First-principles data

1. tetragonal Cd2SeS in I-42d: r2SCAN + SOC equilibrium electron-hole pair density of the undoped crystal at 900 K 1.4e+16 cm^-3
2. orthorhombic LiSb2F7 in Pnma: r2SCAN+rVV10 root-mean-square displacement of Li along one axis at 0 K 0.085 angstrom, root-mean-square displacement of Sb along one axis at 0 K 0.039 angstrom, root-mean-square displacement of F along one axis at 0 K 0.071 angstrom